{"compound": "first intermediate in the aqueous cleavage of the B-O bond of B(OH)2-OPO(OH)2 (a cluster model of borophosphosilicate glass) by H3PO4", "system": "3 further explicit waters, etchant at 1 mol/L, associative path; at this point: adduct", "method": "ωB97M-V/SMD//B3LYP-D4", "Wiberg bond index of the B–O bond to the leaving group": 0.74, "central B atomic charge (IAO) [e]": 0.91, "IAO atomic charge on the departing O atom [e]": -0.85}
{"compound": "transition state in the aqueous cleavage of the B-O bond of [BF3-OSiH3]⁻ (a cluster model of borosilicate glass) by water", "system": "3 further explicit waters, in pure water, direct path with no adduct; at this point: B-O forms and B-O breaks", "method": "ωB97M-V/SMD//B3LYP-D4", "Wiberg bond index of the B–O bond to the leaving group": 0.11, "central B atomic charge (IAO) [e]": 1.13, "IAO atomic charge on the departing O atom [e]": -1.03, "Wiberg index for the partially formed B-O bond": 0.18}